First-principles data

| Formula | Symmetry | Theory | Remark | Relative energy vs. I$\bar{4}$2m ordering [meV/atom] |
|---|---|---|---|---|
| LiCuAg$_2$Cl$_4$ | No. 38 | MS-PBEl | doubtful: it includes the strain energy of another functional's geometry | -0.783 |
| YLu$_3$Cu$_4$C$_4$ | No. 25 | r2SCAN+D3(BJ) | - | -0.673 |
| Hg$_3$ZnTe$_4$ | No. 7 | SCAN+rVV10 | doubtful: it includes the strain energy of another functional's geometry | 2.960 |
| MgGa$_2$SiAs$_4$ | No. 39 | LC-ωPBE | doubtful: it includes the strain energy of another functional's geometry | 33.68 |
| Cu$_2$CdSnTe$_4$ | No. 1 | r2SCAN+SOC | doubtful: it includes the strain energy of another functional's geometry | 52.50 |
| Cd$_3$HgTe$_4$ | No. 25 | HSE06 | - | -0.343 |
| AgCd2GaO4 | C2 | r2SCAN | - | 22.06 |
| HfZr$_2$Pt$_4$Bi$_4$ | No. 5 | PBEsol | - | 3.994 |
| Cu$_2$CdGeS$_4$ | No. 39 | PBEsol | - | 21.66 |
| Li3AgI4 | Amm2 | LDA | doubtful: it includes the strain energy of another functional's geometry | -0.285 |
| NaHg$_2$GaS$_4$ | No. 1 | HSE06 | doubtful: it includes the strain energy of another functional's geometry | 26.03 |
| Cd$_2$GeSe$_4$ | No. 40 | LAK | doubtful: it includes the strain energy of another functional's geometry | 112.4 |
| NaZn$_2$AlSe$_4$ | No. 40 | PBEsol | - | 55.77 |
| Hg$_2$SeTe | No. 24 | SCAN+rVV10 | doubtful: it includes the strain energy of another functional's geometry | -0.558 |
| MgAg$_2$GeTe$_4$ | No. 1 | AM05 | doubtful: it includes the strain energy of another functional's geometry | 0.812 |
| MgLi2SiS4 | P1 | PET-MAD-S 1.6 (machine-learned potential) | - | 101.1 |
| MgBeZn2Se4 | C2 | PBE0 | doubtful: it includes the strain energy of another functional's geometry | 8.399 |
| Cu$_2$ZnGaTe$_4$ | No. 39 | r2SCAN+SOC | doubtful: it includes the strain energy of another functional's geometry | 11.59 |
| CuGa$_2$Te$_4$ | No. 5 | LDA | doubtful: it includes the strain energy of another functional's geometry | -5.357 |
| MgGa2Te4 | Ama2 | revTPSS | - | 12.26 |
| Be$_2$CuScTe$_4$ | No. 5 | PBEsol | - | -7.818 |
| BeCu$_2$SiS$_4$ | No. 39 | HISS | doubtful: it includes the strain energy of another functional's geometry | -22.25 |
| Cu$_2$CdTiSe$_4$ | No. 38 | PBEsol | - | 62.88 |
| Mg$_2$SnSiN$_4$ | No. 39 | r2SCAN | - | 19.12 |
| CuCd$_2$ScTe$_4$ | No. 40 | HSE06 | - | 7.578 |
| Ag3BiO4 | P1 | mBEEF | doubtful: it includes the strain energy of another functional's geometry | -1.213 |
| SnCu$_3$O$_4$ | No. 7 | r2SCAN | doubtful: it includes the strain energy of another functional's geometry | 1.474 |
| AgCuAl2Se4 | Pmm2 | r2SCAN | - | -1.180 |
| Cu2BiScSe4 | Amm2 | ωB97X | doubtful: it includes the strain energy of another functional's geometry | -5.983 |
| Li2HgSiSe4 | Ama2 | HISS | doubtful: it includes the strain energy of another functional's geometry | 0.944 |
| MgHg$_3$Se$_4$ | No. 7 | LDA | doubtful: it includes the strain energy of another functional's geometry | -1.860 |
| In$_4$AsSb$_3$ | No. 38 | PBEsol | - | 7.685 |